When the (010) surface plane of InAuSr (Pnma, no. 62) (film 7.1 angstroms in thickness) is calculated with LDA, the work function φ is 2.86 eV.

When AuCu<sub>2</sub>La (Cmcm, no. 63) is calculated with HSE06, the cell volume per atom is 20.6 Å³ per atom.

When neutral Mn on the Rh site (Mn<sub>Rh</sub>) in RhIrMnTa (I-4m2, no. 119) (calculated in a cell of 32 atoms) is calculated with HISS, the electronic density of states near the Fermi level (within about 0.4 eV) is 0.317 states/eV per atom, the spin polarization P close to the Fermi level is -2.89 %, the net magnetic moment of the simulation cell (spin only) is 3.879 μB and the largest local magnetic moment (spin contribution) is 4.347 μB.

We ran HISS on the (10-10) surface plane of Pd<sub>2</sub>YSi (P6<sub>3</sub>/mmc, no. 194) (film 11.0 angstroms in thickness) (remark: doubtful: it includes the strain energy of another functional's geometry) and found that its specific surface energy is 1.71 J m⁻².